{"compound": "gas-phase electron-impact dissociative ionization SiHClI + e⁻ → Cl⁺ + SiHI + 2e⁻", "method": "r²SCAN-D4//ωB97X-D3(BJ)", "remark": "not checked against measurements", "thermochemical threshold energy at 0 K [eV]": 16.65}
{"compound": "non-polar orthorhombic (Pbcn) HfO2 with Zr on 50% of the cation sites, with the dopants filling adjacent cation planes in turn, normal to the polar phase's c axis", "system": "stress-free, Hf16Zr16O64 cell", "method": "r²SCAN+rVV10", "effective coordination number of Zr": 5.8, "mean bond length of Zr [Å]": 2.095, "effective coordination number of Hf": 5.8, "mean bond length of Hf [Å]": 2.082, "effective coordination number of O": 2.9, "mean bond length of O [Å]": 2.088}